Simulation summary

Bi2 Os1 (space group Pnnm); SevenNet-l3i5 (machine-learned potential); wavenumber of the lowest-lying optical phonon at the Brillouin zone centre (negative if imaginary) 33.97 cm^-1
Ba3 Ga2 O6 (space group I4/mmm); DFT (LDA); wavenumber of the lowest-lying optical phonon at the Brillouin zone centre (negative if imaginary) 67.69 cm^-1; average ε_∞ 4.674; polarization-averaged long-wavelength refractive index 2.162
Cu10InSn (space group C2/m); PET-MAD-S 1.6 (machine-learned potential); wavenumber of the lowest-lying optical phonon at the Brillouin zone centre (negative if imaginary) 49.98 cm^-1
K3 Nb1 S4 (space group I-43m); DFT-r2SCAN; wavenumber of the lowest-lying optical phonon at the Brillouin zone centre (negative if imaginary) 54.04 cm^-1; average ε_∞ 3.716; polarization-averaged long-wavelength refractive index 1.928; refractive index difference n_e − n_o 0.000
SnGeBi2Se5 (space group R3m); rVV10; wavenumber of the lowest-lying optical phonon at the Brillouin zone centre (negative if imaginary) 22.33 cm^-1
Cu1 In1 Ru1 (space group P4/nmm); DFT-PBEsol; wavenumber of the lowest-lying optical phonon at the Brillouin zone centre (negative if imaginary) 69.41 cm^-1
Li1 Na1 Se2 Zn1 (space group P3m1); DFT-PBEsol; wavenumber of the lowest-lying optical phonon at the Brillouin zone centre (negative if imaginary) 76.09 cm^-1
Al1 Li1 Se4 Si1 (space group I-4); DFT-r2SCAN; wavenumber of the lowest-lying optical phonon at the Brillouin zone centre (negative if imaginary) 78.90 cm^-1
Co2ZnSn (space group Fm-3m), +0.8% biaxial strain in the (110) plane; DFT-r2SCAN; wavenumber of the lowest-lying optical phonon at the Brillouin zone centre (negative if imaginary) 172.4 cm^-1
Mg2CdZnSe4 (space group P-4m2), +2% biaxial strain in the (110) plane; DFT-PBEsol; wavenumber of the lowest-lying optical phonon at the Brillouin zone centre (negative if imaginary) 39.43 cm^-1; average ε_∞ 6.007; polarization-averaged long-wavelength refractive index 2.451
Ti5Cr (space group P4/mmm); PET-OMat-S (machine-learned potential); wavenumber of the lowest-lying optical phonon at the Brillouin zone centre (negative if imaginary) 73.67 cm^-1
In1 Mg2 Y3 (space group P-3m1); PET-OMAD-S (machine-learned potential); wavenumber of the lowest-lying optical phonon at the Brillouin zone centre (negative if imaginary) 69.68 cm^-1
Ga1 La1 Se2 (space group P2_1), (001)-plane biaxial strain: +2%; DFT-HSE06; wavenumber of the lowest-lying optical phonon at the Brillouin zone centre (negative if imaginary) 55.67 cm^-1
double perovskite strontium aluminum niobate; DFT-HSE06 (remark: doubtful: two programs disagree under PBEsol); wavenumber of the lowest-lying optical phonon at the Brillouin zone centre (negative if imaginary) 63.32 cm^-1
Au2 La1 Zn2 (space group I4/mmm), uniaxially strained by +0.5% along [001]; MACE-MPA-0 (machine-learned potential); wavenumber of the lowest-lying optical phonon at the Brillouin zone centre (negative if imaginary) 50.50 cm^-1
Cu3NiAl8 (space group Pm-3m); DFT-PBEsol; wavenumber of the lowest-lying optical phonon at the Brillouin zone centre (negative if imaginary) 158.8 cm^-1
3R-molybdenum disulphide, uniaxially strained by -1.5% along [11-20]; GFN1-xTB (tight binding) (remark: doubtful: it relaxed to a cell whose proportions differ from the given one's by over 8%); wavenumber of the lowest-lying optical phonon at the Brillouin zone centre (negative if imaginary) 239.2 cm^-1
Sc2SnSi3O11 (space group P1), on the lattice of Al2SnSi3O11; r²SCAN+D3(BJ); wavenumber of the lowest-lying optical phonon at the Brillouin zone centre (negative if imaginary) 71.39 cm^-1
Al1 Co2 Si2 (space group P-3m1); HSE12s; wavenumber of the lowest-lying optical phonon at the Brillouin zone centre (negative if imaginary) 239.6 cm^-1
CuPb2As3 (space group Cc); DFT-PBEsol; wavenumber of the lowest-lying optical phonon at the Brillouin zone centre (negative if imaginary) 32.02 cm^-1
As1 C2 Ga1 Ti4 (space group P-6m2); DFT-PBEsol; wavenumber of the lowest-lying optical phonon at the Brillouin zone centre (negative if imaginary) 100.6 cm^-1; basal-plane ρ_e-ph at room temperature 35.10 μΩ cm; 300 K lattice-scattering resistivity along c 62.74 μΩ cm; electron-phonon coupling constant λ 0.735; electron MFP at room temperature 3.968 nm
B2 Co2 Ta1 (space group I4/mmm), (110)-plane biaxial strain: -0.75%; DFT-HSE06; wavenumber of the lowest-lying optical phonon at the Brillouin zone centre (negative if imaginary) 153.4 cm^-1
As2 Fe2 O7 (space group C2/m), constrained to the Fe2P2O7 lattice; DFT-PBEsol; wavenumber of the lowest-lying optical phonon at the Brillouin zone centre (negative if imaginary) -114.7 cm^-1
Ba1 S3 Sr2 (space group Immm); DFT-PBEsol; wavenumber of the lowest-lying optical phonon at the Brillouin zone centre (negative if imaginary) 85.88 cm^-1; average ε_∞ 4.912; polarization-averaged long-wavelength refractive index 2.216
Mg2 Pd1 Sc2 (space group I4/mmm); DFT-r2SCAN; wavenumber of the lowest-lying optical phonon at the Brillouin zone centre (negative if imaginary) 96.45 cm^-1
Ga2 Mg1 Nb1 (space group P4/mmm); MACE-MPA-0 (machine-learned potential); wavenumber of the lowest-lying optical phonon at the Brillouin zone centre (negative if imaginary) 128.5 cm^-1
Ge2 La1 Ni1 (space group R-3m); DFT-HSE06; wavenumber of the lowest-lying optical phonon at the Brillouin zone centre (negative if imaginary) 122.3 cm^-1
ordered Sc0.75Ga0.25N (space group I4/mmm), at a pressure of 5 GPa; DFT-r2SCAN; wavenumber of the lowest-lying optical phonon at the Brillouin zone centre (negative if imaginary) 93.83 cm^-1
Ag1 Au1 Rb2 Te2 (space group P-6m2); DFT-PBEsol; wavenumber of the lowest-lying optical phonon at the Brillouin zone centre (negative if imaginary) 32.24 cm^-1
ordered In0.25Ga0.5Al0.25 (space group R-3m); PET-MAD-S 1.6 (machine-learned potential); wavenumber of the lowest-lying optical phonon at the Brillouin zone centre (negative if imaginary) -31.29 cm^-1
Br6 Hg1 Pd1 Tl2 (space group C2/m), constrained to the Tl2PdHgCl6 lattice; DFT-PBEsol; wavenumber of the lowest-lying optical phonon at the Brillouin zone centre (negative if imaginary) 30.03 cm^-1
In4AsPSb2 (space group Cm); DFT-PBEsol; wavenumber of the lowest-lying optical phonon at the Brillouin zone centre (negative if imaginary) 32.79 cm^-1